First-principles data

## In3RhMg2 (No. 51)
DFT (r2SCAN) results
states at the Fermi level: 0.31 per eV per atom

## Co3ScC (No. 221)
DFT (r2SCAN) results
states at the Fermi level: 0.45 per eV per atom

## ReLiO3 (No. 161)
DFT (r2SCAN) results
states at the Fermi level: 0.42 per eV per atom

## SnPt2Mg6 (No. 71)
DFT (r2SCAN) results
states at the Fermi level: 0.38 per eV per atom

## TiRhMnSe4 (No. 8)
DFT (r2SCAN) results
states at the Fermi level: 0.30 per eV per atom

## NiMnZr4 (No. 97)
DFT (r2SCAN) results
states at the Fermi level: 1.20 per eV per atom

## Pt3SrGe2 (No. 194)
DFT (r2SCAN) results
states at the Fermi level: 0.37 per eV per atom

## L12 Co3V
DFT (r2SCAN) results
states at the Fermi level: 0.66 per eV per atom

## Ni4IrPt5 (P4/mmm)
DFT (r2SCAN) results
states at the Fermi level: 1.10 per eV per atom

## W2CoPt (I4/mmm)
DFT (r2SCAN) results
states at the Fermi level: 0.58 per eV per atom

## Y5SbS5 (No. 12)
r²SCAN+rVV10 results
states at the Fermi level: 0.28 per eV per atom

## GaAg3Ca2Ge4 (No. 115)
DFT (r2SCAN) results
states at the Fermi level: 0.25 per eV per atom